- hexagonal Ba3SbBO3 [#194], neutral v_Ba, Wyckoff position 4f (1/3, 2/3, 0.61), Ba-rich conditions: r2SCAN+rVV10 E_f 4.80 eV
- V3Te4 [C2/m], neutral Te vacancy, site 4i at 0.11 0 0.45, Te-rich: DFT (r2SCAN) E_f 2.51 eV
- colquiriite-type LiCaNiF6, neutral v_Li, in the lithium-rich limit: r2SCAN+U E_f 6.29 eV
- rhombohedral In6MoO12 [#148], neutral v_Mo, in the molybdenum-rich limit: DFT (r2SCAN) E_f 13.26 eV
- hexagonal Sc2RuAl3 [#194], neutral v_Al, in the aluminum-rich limit: DFT (r2SCAN) E_f 2.67 eV
- ZnSO4 [Pnma], neutral O vacancy, site 8d at 0.12 0.07 0.33, O-rich: DFT (r2SCAN) E_f 2.76 eV
- TiRuP [P-62m], neutral P vacancy, site 1a at 0 0 0, P-rich: DFT (r2SCAN) E_f 2.62 eV
- chalcopyrite-type ZnSnSb2, neutral v_Sb, in the antimony-rich limit: r2SCAN+rVV10 E_f 1.69 eV
- orthorhombic Ta5B6 [#65], neutral v_B, Wyckoff position 4j (0, 0.46, 0.5), B-rich limit: DFT (r2SCAN) E_f 0.95 eV
- orthorhombic BaTa2O6 [#55], neutral v_Ta, in the tantalum-rich limit: DFT (r2SCAN) E_f 15.24 eV
- WMoS4 [Amm2], neutral W vacancy, W-rich: r2SCAN+rVV10 E_f 7.14 eV
- cubic Pd2ZrIn [#225], neutral v_Pd, in the palladium-rich limit: DFT (r2SCAN) E_f 1.40 eV
- rhombohedral InAlAs2 [#160], neutral v_In, in the indium-rich limit: r2SCAN+rVV10 E_f 3.65 eV
- tetragonal YCo9Si4 [#140], neutral v_Y, in the yttrium-rich limit: DFT (r2SCAN) E_f 5.40 eV
- orthorhombic Ba2MgP2 [#36], neutral v_Ba, Wyckoff 4a, (x, y, z) = (0, 0.04, 0), Ba-rich chemical potentials: r2SCAN+rVV10 E_f 4.57 eV
- hexagonal CaAl9ZrO15(BO3) [#176], neutral v_O, 6h position, fractional coordinates 0.55, 0.4, 0.25, under oxygen-rich conditions: DFT (r2SCAN) E_f 6.98 eV
- cubic Ti4C3N [#221], neutral v_Ti, 3c position, (x, y, z) = (0, 0.5, 0.5), titanium-rich environment: DFT (r2SCAN) E_f 6.93 eV
- monoclinic MgZn2O3 [#9], neutral v_Zn, Wyckoff 4a, (x, y, z) = (0.0, 0.25, 0.5), Zn-rich chemical potentials: DFT (r2SCAN) E_f 6.52 eV
- tetragonal BaYMn2O5 [#123], neutral v_O, Wyckoff position 4i (0, 0.5, 0.32), O-rich limit: r2SCAN+U E_f 4.20 eV
- monoclinic Ca9In3O2 [#12], neutral v_In, Wyckoff position 4i (0.16, 0, 0.66), In-rich limit: DFT (r2SCAN) E_f 2.19 eV
- tetragonal Mg7NiO8 [#123], neutral v_O, 2e site (0, 0.5, 0.5), under O-rich conditions: r2SCAN+U E_f 6.05 eV
- Cu3V2O8 [P21/c], neutral V vacancy, V-rich: DFT (r2SCAN) E_f 11.65 eV
- monoclinic La4Si7 [#12], neutral v_La, Wyckoff position 8j (0.14, 0.25, 0.37), La-rich limit: DFT (r2SCAN) E_f 3.48 eV
- monoclinic Ba4La2RuSbO12 [#12], neutral v_La, in the lanthanum-rich limit: DFT (r2SCAN) E_f 10.96 eV
- orthorhombic ScCoB4 [#55], neutral v_B, 4h position, fractional coordinates 0.11, 0.55, 0.5, under boron-rich conditions: DFT (r2SCAN) E_f 1.44 eV
- hexagonal MgPdGa [#189], neutral v_Ga, in the gallium-rich limit: DFT (r2SCAN) E_f 1.39 eV
- GaMo4Se8 [F-43m], neutral Se vacancy, site 16e at 0.14 0.14 0.14, Se-rich: DFT (r2SCAN) E_f 3.20 eV
- cubic Y3ScO6 [#206], neutral v_Y, in the yttrium-rich limit: DFT (r2SCAN) E_f 13.61 eV
- Co2CrGa [Fm-3m], neutral Ga vacancy, Ga-rich: DFT (r2SCAN) E_f 4.20 eV
- monoclinic C2H6BaN8O4 [#15], neutral v_O, 8f site at (0.01, 0.25, 0.57), O-rich conditions: r2SCAN+rVV10 E_f 3.58 eV
- orthorhombic NbVP [#62], neutral Va_P, in the phosphorus-rich limit: DFT (r2SCAN) E_f 3.85 eV
- orthorhombic Ru2Ge3, neutral v_Ru, 4c position, (x, y, z) = (0, 0.04, 0.25), ruthenium-rich environment: DFT (r2SCAN) E_f 2.57 eV